Calculated properties

formula; space group; functional; formation energy per atom [eV/atom]
In₄TeSe₅; P1, triclinic; r2SCAN+rVV10; -0.62
PaTaC2; R-3m; r2SCAN; -0.68
ThBiSb; I4/mmm, tetragonal; r2SCAN+rVV10; -0.81
CaNiZnSi₂; I4mm, tetragonal; r2SCAN; -0.40